Computed values

Compound, Case, Functional, Remark, Result
a-InGaZnO (In:Ga:Zn = 1:3:6), "O atom (bonded to 1 Ga and 2 Zn; 3.03 Å from the defect) at an O vacancy holding one H (charge -1; as H on metal; the missing O was bonded to 1 Ga and 3 Zn; nearest metals Zn at 1.4 Å, Zn at 1.4 Å, Zn at 1.6 Å, Zn at 3.4 Å and Zn at 3.4 Å)", LAK on r2SCAN geometries, "such values missed their lab check; a learned potential made the glass; metals trap two of the electrons, and in HSE06 such forms are almost never as stable as charge +1", C_Q (e²qQ/h) of ¹⁷O 4.98 MHz
low-density amorphous structure of InGaZnO4 at 5.53 grams per cubic centimetre, "O atom (bonded to 1 In, 1 Ga and 1 Zn; to 2 Ga and 1 Zn without the defect; 3.78 Å from the defect) at an O vacancy (charge +2; the missing O was bonded to 3 In and 1 Zn; nearest metals In at 2.2 Å, In at 2.4 Å, In at 2.8 Å, In at 3.3 Å and Zn at 3.5 Å)", HSE06 on r2SCAN geometries, such values missed their lab check; a learned potential made the glass; includes a lasting rearrangement of the glass, C_Q (e²qQ/h) of ¹⁷O 6.11 MHz
a-InGaZnO (In:Ga:Zn = 2:2:1), "O atom (bonded to 1 In and 2 Zn; 3.67 Å from the defect) at interstitial H (charge +1; as a hydroxyl; nearest metals Ga at 2.4 Å, Ga at 2.4 Å, In at 2.9 Å, In at 3.1 Å and Ga at 3.1 Å)", DFT (r2SCAN), such values missed their lab check; a learned potential made the glass, C_Q (e²qQ/h) of ¹⁷O 5.34 MHz; asymmetry ηQ of the quadrupole coupling tensor 0.88
amorphous In-Zn oxide (In:Zn = 1:3), "O atom (bonded to 1 In and 3 Zn; 3.89 Å from the defect) at an O vacancy holding one H (charge -1; as H on metal; the missing O was bonded to 1 In and 3 Zn; nearest metals Zn at 1.5 Å, Zn at 1.8 Å, In at 2.0 Å, Zn at 2.5 Å and Zn at 3.1 Å)", DFT (r2SCAN), "such values missed their lab check; a learned potential made the glass; it may ionize in a larger cell; metals trap two of the electrons, and in HSE06 such forms are almost never as stable as charge +1", C_Q (e²qQ/h) of ¹⁷O 2.64 MHz; asymmetry ηQ of the quadrupole coupling tensor 0.50